tetragonal (P42/nmc) ZrO2 co-doped with 3.12 at.% Ca and 6.25 at.% Ta (cation basis), stress-free, one quasi-random Zr29Ta2CaO64 cell by r²SCAN+rVV10 => average effective coordination number of O 3.3, average bond length of O 2.144 Å
ferroelectric t-KNbO3(001) (P4mm) between (001)-oriented aluminum plates with no voltage across them, 16 cation planes thick, ending in NbO2 below and KO above, fcc Al strained to fit the film, abrupt single-domain model by PBEsol on r²SCAN+rVV10 geometries (remark: not checked against measurements; an electrode reconstructed; sensitive to the k-mesh; carriers spilled into the film in r2SCAN+rVV10, so barriers and fields reflect a pinned band edge, not the interface; such voltages were far off in lab checks, mostly with the wrong sign) => built-in potential difference at zero D field (electron SBH, top minus bottom) 0.22 V
bare Si(100), with buckled dimers (p(2×2)), etch step (*Si)2(*SiI)SiI → the surface without it + SiI2(g) (SiI2 leaving, with its neighbour's I; once the site has reacted with 1 I2), 1.18 nm² cell by HSE06-D3(BJ)//r²SCAN+rVV10 (remark: r2SCAN+rVV10 missed its lab check on desorption; for the first to leave a perfect terrace) => reaction energy to the separated products 6.25 eV, energy to desorb the gaseous product 3.11 eV
wurtzite GaN with La on 33.3% of the cation sites, stress-free, one quasi-random Ga32La16N48 cell by LDA (remark: not checked against measurements) => ε⊥^S (static, E ⊥ c) 18.70, clamped static relative permittivity along the c axis 20.68
gas-phase reaction LaCl3(C2H4) → LaCl3 + C2H4 by CCSD(T)//PBE0-D3(BJ) (remark: not checked against measurements) => enthalpy of bond dissociation at 298 K 63.5 kJ/mol
slab model of the tetragonal HfO2 (101) surface (P42/nmc, free-standing, 5 cation layers), indexed on a 3.6 × 3.6 × 5.2 Å cell, with 2 H2O taken up on each face per 45 Å² cell by r²SCAN+rVV10 (remark: not checked against measurements; it may have no barrier to the lower form; sensitive to the arrangement of H; only metastable; the k-mesh can miss a band edge) => two-surface average ionization energy (IE) 6.92 eV, mean of the top- and bottom-surface EAs 2.08 eV, calculated band gap Eg (counting any surface states) 4.84 eV
rock salt magnesium oxide, P on the O site (P_O), net spin 2 μB at charge +1 and 1 μB at charge 0 by DD-r²SCAN (remark: the carrier changes its orbital on the way; such barriers missed their lab check, and real ones can be far lower) => Marcus activation energy for hole capture by the defect in charge state 0 0.92 eV
amorphous InGaZnO4 of low density (4.75 g/cm³), O atom (of a hydroxyl; neighbours Ga at 1.92 Å (which has 4 O), Ga at 1.96 Å (4 O); H at 0.967 Å; 0.97 Å from the defect) at an O vacancy holding two H (charge +2; as one H on metal and a hydroxyl; the missing O was bonded to 2 In and 1 Ga; nearest metals Ga at 1.7 Å, In at 2.0 Å, In at 2.4 Å, Ga at 3.3 Å and Zn at 3.8 Å) by HSE06 on r²SCAN geometries (remark: such values missed their lab check; a learned potential made the glass) => ¹⁷O QCC (C_Q) 8.22 MHz, ηQ 0.64